{"formula": "Tb4Bi3", "sg": "I-43d", "case": "(100) surface, ending in half a plane of Bi over 2 Tb", "xc": "r2SCAN+rVV10", "vacuum work function [eV]": 3.46}
{"formula": "SmHoS2Br2", "sg": "#25", "xc": "r2SCAN+rVV10", "E_form [eV per atom]": -2.29}
{"formula": "Ni3Ti-type TiPd3", "case": "single germanium impurity atom", "xc": "DFT-r2SCAN", "remark": "it replaces Ti; with a chemical potential of -2.16 eV for the replaced atom", "solution enthalpy referenced to the pure solute element [eV]": -0.92}
{"formula": "zinc phosphorus trisulfide (Zn2P2S6)", "sg": "#12", "case": "(010) slab, outermost layer ZnS2, subsurface P2S2, from the bulk band edges", "xc": "DFT-HSE06", "electron affinity (EA) [eV]": 3.27}